DFT results

an antiparallel bilayer of H-WTe2 on ZrS2 in AbC BaB stacking (sites lettered from the bottom, anions in capitals, strained to a common lattice) was studied in r2SCAN+rVV10 (remark: not checked against measurements; rough, as the gap is nearly or fully closed), where its energy relative to AbC AcA stacking equals 28.69 meV per unit cell, its interlayer spacing d (between the facing atomic planes) equals 3.381 angstrom, its change in electrostatic potential from the bottom vacuum to the top vacuum equals 442.9 mV, its rigid-layer shear mode frequency equals 10.7 cm^-1, its LB mode frequency (rigid-layer approximation) equals 29.8 cm^-1 and its net electron gain of the top layer from the bottom layer equals -12.96 ×10¹² cm⁻².